crystal & space group & theory & remark & result \\
\hline
tetragonal HgPbTe2 & #123 & DFT-LDA & - & formation energy referenced to the Fm-3m phases of PbTe and HgTe 60.99 meV/atom; Voigt–Reuss–Hill shear modulus 18.52 GPa; polycrystalline Young's modulus (Hill) 50.22 GPa; isotropic aggregate V_S 1.401 km s⁻¹; Debye temperature from elastic wave velocities 152.5 K \\
cubic HgPb3Te4 & #221 & MS2 & doubtful: the cell and its end members may not have kept one structure & formation energy referenced to the Fm-3m phases of PbTe and HgTe 37.98 meV/atom \\